Computed values

Q: What does r²SCAN give for tetragonal CoCuEuP2 in I-4m2, #119?
A: The computed E_gap is 0.0 eV.